Computed values

Task: estimate the r²SCAN+rVV10 result for BF<sub>5</sub>K<sub>2</sub> (space group No. 14).
Answer: cell volume per atom 14 Å^3/atom

Q: What does r²SCAN, static, by perturbation theory give for MgP<sub>2</sub>Sr<sub>2</sub> (space group No. 36)?
A: The static SHG d<sub>max</sub> (parallel polarizations) is 6.28 pm/V and the static Kurtz–Perry effective NLO coefficient d<sub>KP</sub> is 3.65 pm/V.